Within rev-vdW-DF2, the AlH3 adsorbate on Co(0001) (remark: some starts fell apart, so it may be short-lived) is found to have a shortest bond from adsorbate Al to surface Co of 2.33 Å, a shortest bond from adsorbate H to surface Co of 1.64 Å and a Al-H bond length within the adsorbate of 1.77 Å.
Within rev-vdW-DF2, the AlH2F adsorbate on the Al/Co-terminated CoAl(110) facet is found to have a shortest bond from adsorbate Al to surface Co of 2.31 Å, a shortest bond from adsorbate Al to surface Al of 2.79 Å, a shortest bond from adsorbate H to surface Co of 1.53 Å, a Al-F bond length within the adsorbate of 1.66 Å and a Al-H bond length within the adsorbate of 2.00 Å.